Simulation summary

[r²SCAN+rVV10] AlN(0001), with NH2 on three in four of the top Al atoms and NH3 on the rest, reaction N-H* + RuCpEt(CO)2 → N-Ru(C5H5)(CO)2* + C2H6 (RuCpEt(CO)2 = dicarbonyl(cyclopentadienyl)(ethyl)ruthenium), 1.00 nm² cell (remark: the polar slab has an unscreened field): H-C distance at the transition state (a bond that the reaction forms) = 1.30 Å, Ru-N distance at the transition state (a bond that the reaction forms) = 3.61 Å, N-H distance at the transition state (a bond that the reaction breaks) = 1.70 Å, Ru-C distance at the transition state (a bond that the reaction breaks) = 2.35 Å, lower bound on the transition state's imaginary frequency = 973 cm-1